compound & symmetry & case & functional & remark & result & observed \\
\hline
tetragonal CdHgS$_2$ (cadmium mercury sulfide) & P$\bar{4}$m2 & - & Stillinger-Weber (force field) & - & elastic stiffness c44 37.44 GPa; Poisson's ratio ν$_H$ in the Hill approximation 0.286; polycrystalline longitudinal sound velocity 4.148 km/s; polycrystalline transverse sound velocity 2.272 km/s; θ$_D$^el 258.0 K & - \\
cubic Sn-Pd compound SnPd$_3$ & Pm$\bar{3}$m & on the lattice of CoPd3 & TPSS & doubtful & N(E) within ~0.2 eV of E$_F$ 0.228 states/eV per atom & - \\
A15 AuTa$_3$ & - & - & WC & - & calculated band gap 0.0 eV & band gap 0 eV (A15, a metal, no gap) \\
rhombohedral Mg$_2$ZrTiO$_6$ (magnesium zirconium titanium oxide) & R3 & - & DFT (LDA) & doubtful & hole effective mass (harmonic mean over directions) 1.202 m_0 & - \\
β-Sn & I4$_1$/amd & -1% biaxial strain in the (001) plane & PBE+D3 & - & N(E) within ~0.2 eV of E$_F$ 0.455 states/eV per atom; average Fermi velocity 12.95 10⁵ m/s & - \\
Ge-I & - & - & CHGNet 0.3.0 (machine-learned potential) & - & Hill shear modulus 4.31 GPa; VRH-averaged elastic modulus E 12.60 GPa; elastic stiffness c11 61.11 GPa; elastic stiffness c12 49.94 GPa; elastic stiffness c44 3.62 GPa; Poisson's ratio ν$_H$ in the Hill approximation 0.461 & shear modulus 54.5 GPa (isotropic aggregate from single-crystal data), Young's modulus 130 GPa, C11 129.2 GPa (single crystal, 273 K, high purity), C12 48 GPa (cubic, single crystal, 298 K), C44 67.1 GPa (diamond structure), Poisson's ratio 0.278 (close to -s12/s11, cube-axis value) \\
tetragonal Nb-Ru-Al compound NbRu$_2$Al & P4/mmm & +6.75% shear strain between [110] and [001] & DFT (LDA) & - & lowest zone-centre optic mode frequency (negative when imaginary) 160.7 cm^-1 & - \\
monoclinic GeN$_8$Si$_5$ & Pm & +2.4% biaxial strain in the (010) plane & AM05 & doubtful & hole effective mass (harmonic mean over directions) 5.001 m_0 & - \\